Calculated properties

Within r²SCAN ΔSCF on r²SCAN+rVV10 geometries, an Al atom (in C2H6AlO; bonded to O and C, and to 2 O of the surface) of the adsorbed product of the step O-AlEt2* + H2O → O-AlEt(OH)* + C2H6 (earlier: AlEt3 monomer binds at O-H and loses Et as C2H6) on low-cristobalite SiO2 (101) facet terminated by single silanols at 4.9/nm² (coverage 0.61 per nm²) (remark: not checked against measurements; the product may have lower forms) is found to have a shift in Al 2p3/2 binding energy from that of Al bonded to 3 C in triethylaluminium vapour of 0.63 eV, an initial-state part of the Al 2p3/2 shift (relative to Al bonded to 3 C in gaseous AlEt3) of 0.92 eV and a final-state (screening) part of the Al 2p3/2 shift (relative to Al bonded to 3 C in gaseous AlEt3) of -0.29 eV. Within harmonic transition-state theory on r²SCAN+rVV10//rev-vdW-DF2, ScBr3* + AlH2* → AlH2Br* + ScBr2* on Al3Sc(111) (Al/Sc termination) (remark: the same calculation in rev-vdW-DF2 missed its lab check on barriers) is found to have a common logarithm of the rate constant of the forward reaction in s⁻¹ per site, at 200 °C and unit coverages of -3.3, a common logarithm of the rate constant of the forward reaction in s⁻¹ per site, at 300 °C and unit coverages of -0.5, a common logarithm of the rate constant of the forward reaction in s⁻¹ per site, at 400 °C and unit coverages of 1.4 and a log10 of the reverse rate coefficient in s⁻¹ per surface site at 300 °C, for unit coverages of the reacting species of 8.6. Within r²SCAN molecular dynamics, the recoil ejection of SiCl3 from the surface of H-terminated Si(111) (one H per surface Si) after addition of 5.2 HCl per nm² (kick along the outward normal to the group SiCl3 as a whole, which has 1 Si-Si bond to the surface and whose Si lies 1.72 Å below the highest atom, 1.15 nm² cell at 0 K, one trajectory after a recoil of 6.102 eV) is found to have a backward pull on the SiCl3 unit 185.59 fs into the trajectory of -0.03 eV/Å. Within r²SCAN+rVV10, Rh_1 on Ta(100) (remark: this method missed its lab check on barriers; the program warned about an electronic state) is found to have an adatom migration barrier for hopping in the most favorable direction of 1.920 eV. An In atom (neighbours O at 2.09, 2.14, 2.18, 2.26 and 2.31 Å; nearest metal Ga at 3.18 Å; 2.24 Å from the defect) at an O vacancy (charge +1; the missing O was bonded to 2 In and 1 Ga; nearest metals Ga at 1.8 Å, In at 2.2 Å, In at 2.6 Å, In at 3.2 Å and In at 3.4 Å) in In-Ga-O in the amorphous phase (In:Ga at. ratio 2:1) was studied in DFT (r2SCAN) (remark: not checked against measurements; a learned potential made the glass; it may ionize in a larger cell; this method's Ga and In couplings were 30 to 70% too small in two measured radicals; the isotropic part lacks core polarization; this form is never the stable one in HSE06), where its A_iso(¹¹⁵In) equals 795 MHz, its ¹¹⁵In hyperfine coupling tensor principal component (smallest in magnitude) equals 768 MHz, its intermediate-magnitude principal value of the ¹¹⁵In hyperfine tensor equals 770 MHz and its principal hyperfine parameter A_ii of ¹¹⁵In (largest in magnitude) equals 848 MHz. oxygen vacancy with incorporated hydrogen near the interface between amorphous Al2O3 and the amorphous InGaZn4O7 beneath it (0.1 Å into the amorphous Al2O3 from interface 1) was studied in hybrid DFT (HSE06) (remark: one site in one model; the passivant doesn't stay bonded at the defect), where its spin-only total magnetic moment of the supercell, charge state +3 equals 0.00 μB, its minimum bond length at the H atom (H–O bond), charge state +3 equals 1.004 Å and its IAO charge on the hydrogen atom (q = +3) equals 0.36 e. the F-43m SiGe host with phosphorus incorporated at 3.7% of the silicon lattice positions (8.7×10²⁰ cm⁻³) (ordered alloy, periodic array of neutral dopants, at the undoped r2SCAN lattice, no spin-orbit coupling) was studied in HSE06 on r²SCAN geometries (remark: not checked against measurements), where its doped-to-undoped band velocity ratio at the Fermi surface, corrected for supercell band folding equals 0.97, its Fermi-surface spectral weight of the unfolded band equals 95 %, its phosphorus admixture in the band at the Fermi energy equals 6.0 % and its site-projected band weight at the Fermi surface (replaced atom, before doping) equals 1.7 %. H in an interstitial position in bixbyite indium oxide (charge +1, C1 symmetry) was studied in RPBE at r²SCAN's lattice, where its length of the defect's H-O bond equals 0.997 Å and its d(H···O) from the defect H to the closest acceptor it faces equals 1.745 Å.